DFT results

MgZnSSe (10-10) surface (space group P63mc, No. 186), film 3.5 angstroms in thickness; DFT-r2SCAN; ionization potential (IP) 6.17 eV
KF (space group Pm-3m), (110) surface, 11.2 Å film; HLE17; electron affinity 0.90 eV